Simulation summary

crystal & space group & system & method & remark & result \\
\hline
tetragonal Sr2AuIn7 & P-4m2 & 197Au Mössbauer resonance & DFT-r2SCAN & - & quadrupole splitting (Au) -1.33 mm/s; field gradient Vzz (Au) -12.5 ×10²¹ V/m²; field gradient's asymmetry (Au) 0.00 \\
Na3Y(CO3)3 & Ama2 & at 300 K & DFT-r2SCAN & - & lattice thermal conductivity 1.3 W/(m K); isotopically pure lattice thermal conductivity 1.4 W/(m K); lattice thermal conductivity in 100 nm grains 1.2 W/(m K); lattice thermal diffusivity 0.58 mm²/s; heat capacity weighted anharmonic linewidth percent of frequency 4.0 \\
hexagonal zirconium trichloride (ZrCl3) & P63/mcm & - & RPBE & - & calculated band gap 0.00 eV \\
hexagonal Y2Fe6Ge3 & P-62m & - & r2SCAN + SOC & - & magnetic anisotropy constant 0.54 MJ/m³; magnetic anisotropy energy 0.099 meV per magnetic atom \\
monoclinic Fe2Pd6Au & C2/m & - & DFT-r2SCAN & - & field gradient Vzz (Au) -11.6 ×10²¹ V/m²; field gradient's asymmetry (Au) 0.38; quadrupole coupling size (Au) 153 MHz; highest NQR line (Au) 78.5 MHz \\
Mg3Pt2Ge2 & Pbcm & - & DFT-r2SCAN & - & field gradient Vzz (Pt) 18.1 ×10²¹ V/m²; field gradient's asymmetry (Pt) 0.62 \\
film of Ba2ZrO4(110) on Bi2O3(010) & - & - & r2SCAN+rVV10 with HSE06 band edges & this method missed its lab check & conduction offset (film less substrate) 1.99 eV \\
orthorhombic TiNb5Mn6 & Immm & - & DFT-r2SCAN & - & energy above hull 45 meV/atom \\
rhombohedral InTiSe2 & R-3m & - & DFT-r2SCAN & - & daylight through a 10 nm film 44 % \\
rhombohedral LAO & - & pair made of Hf replacing Al and N replacing O & DFT-r2SCAN & Hf_Al–N_O(+4) has rearranged away from the named sites; Hf_Al–N_O(+4) may not be converged & metastable transition level above valence band (+4/+3) 0.14 eV \\
Ba2NpSe4 & Pbam & - & r2SCAN+rVV10 & - & energy above hull 8 meV/atom \\
monoclinic La4SnSb & C2/c & - & DFT-r2SCAN & - & plasma frequency 1.63 eV; rms Fermi velocity 2.34 ×10⁵ m/s; resistivity times mean free path 48.0 ×10⁻¹⁶ Ω m²; lowest plasma frequency 1.21 eV; highest plasma frequency 2.20 eV; resistivity times mean free path along best axis 29.5 ×10⁻¹⁶ Ω m² \\
cubic ordered V3Ge0.5Si0.5 & Pm-3 & - & DFT-r2SCAN & - & spin wave stiffness 657 meV Å²; exchange stiffness 3.5 pJ/m \\
CaGa2As2O7 & R32 & - & DFT-r2SCAN & - & rms displacement at 298 K (Ca, c) 0.099 Å; rms displacement at 298 K (Ca, perpendicular to c) 0.098 Å; rms displacement at 298 K (Ga, c) 0.104 Å; rms displacement at 298 K (Ga, perpendicular to c) 0.086 Å; rms displacement at 298 K (As, c) 0.097 Å; rms displacement at 298 K (As, perpendicular to c) 0.091 Å \\
hexagonal Sc8IrGa3 & P63mc & 193Ir Mössbauer resonance & DFT-r2SCAN & - & quadrupole splitting (Ir) 1.78 mm/s; field gradient Vzz (Ir) 11.5 ×10²¹ V/m²; field gradient's asymmetry (Ir) 0.00 \\
orthorhombic BaB2Se4 & Cccm & B self-interstitial & r2SCAN+rVV10 with HSE06 band edges & further charges may be stable & zero phonon line (electron capture at charge 0) 1.35 eV; relaxation energy (electron capture at charge 0) 0.29 eV; mean phonon energy (electron capture at charge 0) 80 meV; emission peak if radiative (electron capture at charge 0) 1.06 eV; emission width at 300 K (electron capture at charge 0) 0.37 eV \\